Computed values

1. C6H8F12N4Ta2 (#14): r2SCAN+rVV10 N–H nearest-neighbor distance 1.02 Å, C–H nearest-neighbor distance 1.08 Å, nearest-neighbour spacing d(C–C) 1.40 Å, H–F nearest-neighbor distance 1.73 Å, Ta–F nearest-neighbor distance 1.89 Å
2. Li2Ni5O10 (C2/m): r2SCAN+U Ni–O nearest-neighbor distance 1.83 Å, Li–O nearest-neighbor distance 2.05 Å
3. ErPaV2O8 (#82): r2SCAN V–O nearest-neighbor distance 1.80 Å, Pa–O nearest-neighbor distance 2.25 Å, Er–O nearest-neighbor distance 2.29 Å
4. NH4Te2 (#121): r2SCAN+rVV10 N–H nearest-neighbor distance 1.03 Å, H–Te nearest-neighbor distance 2.88 Å
5. Y2Pt3ZnGa4 (#115): r2SCAN Pt–Ga nearest-neighbor distance 2.44 Å, Zn–Ga nearest-neighbor distance 2.53 Å, Y–Pt nearest-neighbor distance 3.16 Å
6. MgPt3 (#65): r2SCAN Mg–Pt nearest-neighbor distance 2.76 Å, nearest-neighbour spacing d(Pt–Pt) 2.76 Å
7. Sn5Te7 (C2/m): r2SCAN+rVV10 Sn–Te nearest-neighbor distance 2.94 Å
8. BaPdAuGaSn (P4/nmm): r2SCAN Au–Ga nearest-neighbor distance 2.66 Å, Pd–Sn nearest-neighbor distance 2.67 Å, Ba–Ga nearest-neighbor distance 3.53 Å